r2SCAN meta-GGA run on La2AlRhO6 (R-3, no. 148) finished: ν of the most intense IR absorption = 426 cm⁻¹, I_IR of the most intense line = 3171 km/mol per formula unit, volume-normalised total infrared band strength = 79.05 km/mol per Å³, relative contribution of the strongest band to the total infrared intensity = 34 %, highest zone-centre vibrational wavenumber excluding the longitudinal-optical (LO) shift = 734 cm⁻¹
r2SCAN+rVV10 run on Lu2GeS4 (C2/m) finished: ν of the most intense IR absorption = 163 cm⁻¹, I_IR of the most intense line = 1179 km/mol per formula unit, volume-normalised total infrared band strength = 29.33 km/mol per Å³, highest zone-centre vibrational wavenumber excluding the longitudinal-optical (LO) shift = 305 cm⁻¹